Simulation summary

crystal & case & functional & remark & result \\
\hline
a-InGaZnO4 (cooling rate 270 K/ps) & O atom (bonded to 2 In and 1 Zn; 3.21 Å from the defect) at an O vacancy (charge +2; the missing O was bonded to 2 In and 1 Ga; nearest metals Ga at 2.1 Å, In at 2.4 Å, In at 2.8 Å, Ga at 3.5 Å and In at 3.8 Å) & LAK on r²SCAN geometries & such values missed their lab check; a learned potential made the glass; includes a lasting rearrangement of the glass; the sign means little, as η is near 1 & quadrupole coupling C_Q of ¹⁷O 5.02 MHz \\
amorphous SiO2 with 4.1 OH per nm² & reaction O-H* + Ru(acac)3 → O-Ru(acac)2* + Hacac (Ru(acac)3 = tris(acetylacetonato)ruthenium) at a full inhibitor layer of acetic acid (bound by AcOH + OH* → C2H3O2* + H2O; 3.4 per nm²), 1.45 nm² cell & HSE06-D3(BJ)//r²SCAN+rVV10 & not checked against measurements; an unconfirmed saddle; one patch of a glass that a learned potential made; the slab has a lower form & transition-state energy (relative to the separated reactants) 1.34 eV \\